DFT results

Within TASK, a nanosheet of monoclinic magnesium vanadium bromide (Mg2VBr6) (C2/m, No. 12) (1 layer) is found to have an electron affinity (EA) of 3.12 eV. Within DFT-r2SCAN, orthorhombic zirconium iridium silicide (ZrIr2Si) (Cmcm, No. 63) is found to have an E_f of -1.01 eV atom⁻¹.